1. Ir(111) with one fcc-bound O atom per four top-layer Ir atoms (2×2 periodicity), Co atom (in C3CoNO4; bonded to N, 2 C and O, and to Ir of the surface) of reacted Co(CO)3(NO) (split into C2CoNO3 (on Ir) and CO (on Ir and O)), coverage 0.98 per nm²: RPBE ΔSCF on r2SCAN+rVV10 geometries (remark: its lab check passed, but had no case like this; its calibration, in a metal, may not carry over; other products may be lower; less sure for a transition metal in a compound) binding energy of the Co 2p3/2 photoemission line (zero at the Fermi level, calibrated using one measured line) 778.94 eV
2. bare Co(0001) surface, surface Co atom (bonded to 9 Co, and to Ti of the adsorbate; 0.1 Å below the adsorbate-free surface's top heavy atom; one of 2 alike) beside the adsorbed product of the step TiCl3* → TiCl2* + Cl* (earlier: TiCl4 dissociates at its bond to Cl), coverage 1.19 per nm²: r2SCAN ΔSCF on r2SCAN+rVV10 geometries (remark: its lab check passed, but had no case like this; its calibration, in a metal, may not carry over; the product may have lower forms; about the mean of a spin-split line) binding energy of the Co 2p3/2 photoemission line (zero at the Fermi level, calibrated using one measured line) 778.51 eV
3. bare Rh(111) surface, Co atom (bonded to H and 4 C, and to 3 Rh of the surface) of intact adsorbed CoCp2, coverage 1.01 per nm²: r2SCAN ΔSCF on r2SCAN+rVV10 geometries (remark: its lab check passed, but had no case like this; partly dissociated, with a bond stretched by over 18%; includes a rearrangement of the slab; its calibration, in a metal, may not carry over; about the mean of a spin-split line; may include a change of magnetic state; less sure for a transition metal in a compound) binding energy of the Co 2p3/2 photoemission line (zero at the Fermi level, calibrated using one measured line) 778.02 eV
4. clean (-111) face of ZrO2 in the monoclinic phase, Co atom (in C12H10Co2O6; bonded to 6 C and Co) of reacted dicobalt hexacarbonyl tert-butylacetylene (rearranged), coverage 0.75 per nm²: HSE06 ΔSCF on r2SCAN+rVV10 geometries (remark: its lab check passed, but had no case like this; its calibration, in a metal, may not carry over; other products may be lower; less sure for a transition metal in a compound) EB(Co 2p3/2) (adsorbate-free surface E_vac = 0, calibrated to one experimental line) 786.30 eV
5. clean Si-Co-Si trilayer-terminated CoSi2(111), surface Co atom (bonded to H and 7 Si, and to C of the adsorbate; 0.4 Å below the adsorbate-free surface's top heavy atom) beside reacted InMe3 (split into CH3In (on Co and Si), CH3 (on Co and Si) and CH3 (on Si)), coverage 0.91 per nm²: PBEsol ΔSCF on r2SCAN+rVV10 geometries (remark: its lab check passed, but had no case like this; its calibration, in a metal, may not carry over; other products may be lower) binding energy of the Co 2p3/2 photoemission line (zero at the Fermi level, calibrated using one measured line) 778.45 eV